Computed values

r2SCAN+rVV10 predicts that a surface Al atom (bonded to 5 O; 2.5 Å below the adsorbate-free surface's top heavy atom) beside reacted ZnEt2 (split into C2H5Zn (on O) and C2H5 (on Al)) on bare amorphous Al2O3 (coverage 0.90 per nm²) (remark: one small patch, and a learned potential made the glass; other products may be lower) has a shortest Al–O bond length of 1.77 Å and a largest bonded Al–O distance of 2.17 Å.